Formula, Symmetry, Case, Functional, Remark, Substitution energy [eV]
AgBS2, No. 161, "As replacing S (As_S) (4-fold site), 1 of 12 replaced", PBEsol, -, 2.0
LaMg2Pd, No. 63, "Cd replacing Mg (Cd_Mg), 1 of 12 replaced", HSE06, -, -0.2
Au3Cu2, No. 139, "Fe replacing Cu (Fe_Cu), 1 of 10 replaced", MACE-MPA-0 (machine-learned potential), -, 0.7
wurtzite InAs, P63mc, "Cd substituting for In, 1 in 18", r²SCAN, doubtful, 0.9
Ga3InZn, No. 1, "Cd replacing Zn (Cd_Zn), 1 of 5 replaced", HSE06, doubtful: it includes the strain energy of another functional's geometry, 0.2
MgPt3, No. 65, "Li replacing Mg (Li_Mg), 1 of 8 replaced", optB86b-vdW, doubtful: it includes the strain energy of another functional's geometry, 0.5
CNTi2, No. 2, "Si replacing C (Si_C) (site 1 of 2), 1 of 6 replaced", PBEsol, -, 4.0
tetragonal zircon BiO4V, No. 141, "H replacing O (H_O), 1 of 24 replaced", r²SCAN, -, 4.2
Ti3MoRh2, P-3m1, "Ru substituting for Rh (next to 8 Ti), 1 in 12", PET-OMat-S (machine-learned potential), -, 0.3
Bi2Si3O9, "P63/m, No. 176", "Ir at the Bi position, 1 out of 4", optPBE-vdW, -, 4.6
CsIrO4Rb2, No. 119, "F replacing O (F_O), 1 of 16 replaced", r2SCAN+rVV10, -, -2.1
CdI2, No. 164, "Zn replacing Cd (Zn_Cd) (site 3 of 3), 1 of 12 replaced", r2SCAN+D3(BJ), -, 0.5
HfMoGe, P31m, "W substituting for Hf, 1 in 9", OFR2, doubtful: it includes the strain energy of another functional's geometry, 1.6
AuBaGe, No. 198, "Cd replacing Au (Cd_Au), 1 of 8 replaced", HSE06, -, 0.8
Au2InSr, No. 166, "Cd replacing In (Cd_In), 1 of 8 replaced", WC, doubtful: it includes the strain energy of another functional's geometry, 0.1
Hf2NbS3Te3, No. 156, "Bi replacing Nb (Bi_Nb), 1 of 4 replaced", r2SCAN+D3(BJ), -, 2.1
macedonite (O3PbTi), -, "Pt replacing Ti (Pt_Ti), 1 of 6 replaced", SCAN+rVV10, doubtful: it includes the strain energy of another functional's geometry, 8.6
CoFe3, No. 12, "Zn replacing Fe (Zn_Fe) (site 2 of 3), 1 of 24 replaced", SevenNet-l3i5 (machine-learned potential), doubtful: it relaxed to a cell whose proportions differ from the given one's by over 8%, 0.0
Ag4Al5Ca2, No. 69, "Sn replacing Al (Sn_Al) (site 3 of 3), 1 of 15 replaced", r2SCAN+rVV10, -, 0.2
Mg4RhGa, I4/mcm, "Zn substituting for Ga, 1 in 4", r²SCAN, doubtful, 0.3
LaMgZn, No. 157, "Li replacing Zn (Li_Zn) (next to 6 La and 3 Mg), 1 of 9 replaced", HSE06, -, 0.9
Mg3Pb5S7Se, Cm, "Cl substituting for S (site 7 of 7), 1 in 21", r²SCAN, -, -0.3
S2Se2SnV, No. 164, "Cr replacing vanadium (Cr_V), 1 of 4 replaced", HSE06, doubtful: it includes the strain energy of another functional's geometry, 0.8
Ba2GeSe4, No. 11, "Fe replacing Ge (Fe_Ge), 1 of 4 replaced", HSE06, doubtful: it includes the strain energy of another functional's geometry, 0.6
Y2NiZn, Fm-3m, "Pt substituting for Ni, 1 in 8", TM, doubtful: it includes the strain energy of another functional's geometry, -1.7
MgO4V2, No. 74, "Al replacing Mg (Al_Mg), 1 of 4 replaced", BEEF-vdW, doubtful: it includes the strain energy of another functional's geometry, 0.2
silver metaborate (AgBO2), "C2/m, monoclinic", "substitutional Zn impurity at the B site, 1-in-8 replacement", BEEF-vdW, -, 4.7
AsS2Sc3, No. 12, "Ge replacing As (Ge_As), 1 of 5 replaced", r²SCAN, -, 1.1
Ra2IrNiO6, Fm-3m, "Au substituting for Ni, 1 in 4", r2SCAN+rVV10, doubtful: the cell's symmetry or starting geometry may have kept it from a lower structure, 3.8
GeS2, No. 137, "Se replacing S (Se_S), 1 of 16 replaced", LDA, -, 0.4
rock-salt PbSe, -, "Ru replacing Pb (Ru_Pb), 1 of 16 replaced", r²SCAN, -, 3.1
TaTi5C4Si2, P-3m1, "V substituting for Ti (site 1 of 3), 1 in 20", HSE06, doubtful: it includes the strain energy of another functional's geometry, 0.7